{"compound": "Li6Ba4TaNbN8", "space_group": "C2", "method": "DFT-PBEsol", "median optical transition energy E_med [eV]": 5.549}
{"compound": "Hg2BiSbO6", "space_group": "R-3", "method": "DFT-PBEsol", "mh* (harmonic average over directions) [m₀]": 1.040, "median optical transition energy E_med [eV]": 5.235}
{"compound": "Mg2Sc2MnS6", "space_group": "C2/m", "method": "rSCAN", "magnetic moment [μ_B/atom]": 0.45}
{"compound": "Zn4HgSeTe4", "space_group": "P1", "system": "+1.6% equibiaxial strain in (001)", "method": "Stillinger-Weber (force field)", "mean atomic volume [Å^3/atom]": 28.6}
{"compound": "InSbS2", "space_group": "P2/m", "method": "PET-MAD-S 1.6 (machine-learned potential)", "mean atomic volume [Å^3/atom]": 25.8}
{"compound": "Y2SO6", "space_group": "I-42m", "method": "rMS-RPBEl", "electron effective mass m* [m₀]": 1.11}
{"compound": "HfMn3Ga8", "space_group": "P3m1", "system": "at 3 GPa", "method": "TM", "DOS near EF (about ±0.4 eV) [states/eV per atom]": 0.453, "spin polarisation in the vicinity of the Fermi level [%]": -4.94, "maximum local spin moment [μ_B]": 3.581}
{"compound": "MoSn3S6Se2", "space_group": "C2/m", "method": "DFT-r2SCAN", "mean atomic volume [Å^3/atom]": 24.1}
{"compound": "MgCdCoAs2O8", "space_group": "P1", "system": "+1.6% equibiaxial strain in (001)", "method": "DFT-PBEsol", "mean atomic volume [Å^3/atom]": 13.0}
{"compound": "MgCu2GeSe4", "space_group": "I-42m", "method": "PET-MAD-S 1.6 (machine-learned potential)", "remark": "without LO-TO splitting", "highest phonon wavenumber at q = 0 (without LO–TO splitting) [cm⁻¹]": 285}
{"compound": "Hf4C2AsSe", "space_group": "P-6m2", "method": "SevenNet-0 (machine-learned potential)", "second-order elastic constant C44 [GPa]": 83.20, "Hill-averaged Poisson ratio": 0.295, "isotropic aggregate VP [km/s]": 4.682, "vt (polycrystal) [km/s]": 2.526, "θD from the mean sound velocity [K]": 333.5}
{"compound": "La3CuPbSe7", "space_group": "P63", "method": "DFT-PBEsol", "calculated VBM–CBM gap [eV]": 0.16}